DFT results

We ran PBEsol ΔSCF on r²SCAN+rVV10 geometries on an N atom (in C9H17N2Zr; bonded to 2 C and Zr; accepting an H bond from N; one of 2 alike) of the adsorbed product of the step N-H* + ZrCp(NMe2)3 → N-Zr(C5H5)(NMe2)2* + HNMe2 on NH2/H-terminated AlN(10-10) (one NH2 on each top-layer Al, one H on each top-layer N) (adsorption density 1.08 nm⁻²) (remark: not checked against measurements; the product may have lower forms) and found that its N 1s BE shift relative to the average over 3 N atoms with 2 C and one Zr neighbor in free ZrCp(NMe2)3 molecules is -1.57 eV.
We ran optB88-vdW//rev-vdW-DF2 on TiI4* + H* → TiI3* + HI* on Ti5Si3(0001) (Si/Ti termination) (remark: this method puts whole depositions too far uphill; the program warned about an electronic state) and found that its reaction energy at infinite separation of the adsorbed species is 1.31 eV.
When a surface N atom (bonded to 3 Si; 2.0 Å below the adsorbate-free surface's top heavy atom; N-Si 1.72 to 1.75 Å) beside reacted WF6 (split into F4W (on N) and 2 × F (on Si)) on pristine (10-10) facet of β-phase Si3N4 (adsorption density 0.76 nm⁻²) is calculated with HSE06 ΔSCF on r²SCAN+rVV10 geometries (remark: its lab check passed, but had no case like this; other products may be lower), the E_B(N 1s) (adsorbate-free surface E_vac = 0, calibrated to one experimental line) is 402.77 eV and the N 1s BE shift from the substrate signal is -0.81 eV.
We ran DFT-r2SCAN on N trapped at a vacancy of Si in NiSi2 (Fm-3m) (N next to 3 Si and 1 Ni) (remark: rough, from a coarse k-mesh) and found that its Ω_rel is 1.2 Å3.
We ran LAK on r²SCAN geometries on an In atom (bonded to 5 O at 2.08 to 2.22 Å) in amorphous In-Zn oxide (In:Zn = 2:1) (defect-free, quenched sample 5) (remark: such values missed their lab check, which had only other elements; a learned potential made the glass) and found that its ¹¹⁵In NMR quadrupolar coupling parameter C_Q is 122 MHz.
We ran LAK on r²SCAN geometries on N-doped Si3Ge (P-4m2, 1.04% of Si sites substituted, 3.8×10²⁰ cm⁻³) (ordered alloy, periodic charge-neutral dopants, site bordering 4 Si, lattice of the undoped alloy from r2SCAN, site point group m, no spin-orbit coupling) (remark: not checked against measurements; another form is close in energy, and other methods may prefer it) and found that its N character at the bottom of the conduction band is 0.0 % and its energy of the minority-spin conduction band edge relative to the majority-spin edge is 0.005 eV.
We ran HSE06 ΔSCF on r²SCAN geometries on magnesium substituting for indium next to magnesium substituting for indium (MgIn–MgIn) in bixbyite indium sesquioxide (Ia-3) (charge 0, on the In site with 6 O at 2.13 to 2.23 Å, atom: O with 1 O at 1.52 Å, 1 Mg at 2.06 Å and 2 In at 2.38 to 2.39 Å, 2.1 Å from the defect) (remark: such values missed their lab check) and found that its O 1s core-level shift relative to the perfect crystal is 2.20 eV.
When P42/nmc tetragonal HfO2, Sc on 6.25% of cation sites, compensating O vacancies on 1.56% of O sites (polar-phase (111) in-plane lattice, ε_∥ = -3%, this phase in its lowest-energy epitaxial orientation, single quasirandom Hf30Sc2O63 supercell) is calculated with HSE06 on r²SCAN+rVV10 geometries (remark: the same calculation in r2SCAN+rVV10 missed its lab check; the tetragonal cell is distorted, and is tetragonal only on average), the ΔE vs. polar Pca21 film is -56.5 meV per formula unit.
We ran DFT-r2SCAN on Ti-for-Al substitution at the Σ5 (210)[001] symmetric tilt grain boundary in NiAl of CsCl type (one impurity atom per 0.73 nm²) (remark: not checked against measurements) and found that its min E_seg vs. substitutional solute in bulk NiAl (E_seg < 0: segregation favored) is -0.67 eV.
When Li on Zn's site next to W on In's site in InGaZnO4 (P2/m) (Ga and Zn ordered in rows, charge +1, spin 1/2, on the In site with 6 O at a mean 2.19 Å, about C1 symmetry, nucleus: In with 6 O at 2.14 to 2.26 Å, 3.34 Å from the atom with the most spin) is calculated with DD-PBE0 on HSE06 geometries (remark: sensitive to the k-mesh; the isotropic part lacks core polarization), the indium-115 isotropic HFC constant is 378 MHz and the axial hyperfine parameter b for indium-115 (with A∥ = a + 2b) is 5.56 MHz.
When an O atom (bonded to 3 In and 1 Ga; 2.43 Å from the defect) at interstitial H (charge +1; as a hydroxyl; nearest metals In at 2.4 Å, Ga at 2.4 Å, Ga at 2.5 Å, In at 2.6 Å and In at 3.8 Å) in amorphous oxide of In and Ga in the atomic ratio 1:1 is calculated with DFT-r2SCAN (remark: such values missed their lab check; a learned potential made the glass), the C_Q (e²qQ/h) of ¹⁷O is 3.35 MHz and the quadrupolar asymmetry parameter η_Q is 0.56.
We ran rev-vdW-DF2 on gaseous Li4Na4(OtBu)8 (from the P21 crystal, 4 f.u. per primitive cell) and found that its dipole moment is 0.00 D, its mean Li–O bond distance is 1.884 angstrom, its mean Na–O bond distance is 2.422 angstrom, its mean bridged Li-Li distance is 2.444 angstrom, its mean bridged Li-Na distance is 2.772 Å and its mean bridged Na-Na distance is 3.281 angstrom.
We ran PBEsol on HSE06 geometries on interstitial O (charge +1; spin moment 1 μB; 0.6 Å into the amorphous HfO2 from the interface; nearest its centre are O at 0.0 Å, O at 1.3 Å and Hf at 2.4 Å) in a stack of amorphous HfO2 on amorphous SiO2 (remark: atoms' shifts narrowly missed their lab check; one small model of the interface; a lower structure may be missing) and found that its initial-state shift in the 1s binding energy of one oxygen atom caused by the defect centered 1.3 Å away is 4.80 eV, its initial-state shift in the 4f binding energy of one hafnium atom caused by the defect centered 2.4 Å away is 0.46 eV, its initial-state shift in the 1s binding energy of one oxygen atom caused by the defect centered 2.5 Å away is 0.66 eV, its initial-state shift in the 2p binding energy of one silicon atom caused by the defect centered 2.6 Å away is 1.54 eV, its initial-state shift in the 1s binding energy of one oxygen atom caused by the defect centered 2.7 Å away is 0.22 eV and its initial-state ΔBE(O 1s) due to the defect (single atom, lower ΔBE of 2 site types 2.8 Å from defect center) is 0.23 eV.
We ran r²SCAN with HSE06 band edges on potassium substituting for germanium (KGe) in zinc blende GeSi (remark: not converged with the cell's size) and found that its (1−/0) thermodynamic transition level above the valence band edge is 0.74 eV and its (1−/0) thermodynamic transition level below the conduction band edge is 0.35 eV.
We ran r²SCAN+rVV10 on the reaction O-Zr(NMe2)3* + H2O → O-Zr(NMe2)2(OH)* + HNMe2 (co-reactant's ligand exchange; following O-H* + Zr(NMe2)4 → O-Zr(NMe2)3* + HNMe2; the grafted Zr is bonded to two O and one OH of the surface) on hydroxylated monoclinic HfO2(001) surface bearing 7.6 bridging OH per nm² (lateral cell size 1.06 nm²) and found that its TS bond length of the new H-N bond is 1.59 angstrom, its TS bond length of the new Zr-O bond is 2.32 angstrom, its saddle-point distance R(O···H) of the bond broken in the reaction is 1.06 angstrom and its saddle-point distance R(Zr···N) of the bond broken in the reaction is 2.23 angstrom.
We ran LAK on r²SCAN geometries on an O atom (bonded to 1 In and 2 Ga; 2.68 Å from the defect) at interstitial H (charge +1; as a hydroxyl; nearest metals Ga at 2.4 Å, Ga at 2.5 Å, In at 2.5 Å, Ga at 2.6 Å and In at 2.8 Å) in amorphous oxide of In and Ga in the atomic ratio 1:2 (remark: such values missed their lab check; a learned potential made the glass) and found that its C_Q (e²qQ/h) of ¹⁷O is 5.22 MHz.